Computed values

When F on O's site in amorphous In-Zn oxide (In:Zn = 1:2) (charge +1, as a fluoride ion, with F bonded to Zn at 2.03 Å, Zn at 2.03 Å, In at 2.12 Å) is calculated with r²SCAN (remark: a learned potential made the glass), the highest harmonic wavenumber of the defect's atoms, with the host held is 424 cm-1 and the Bader charge of that F is -0.78 e.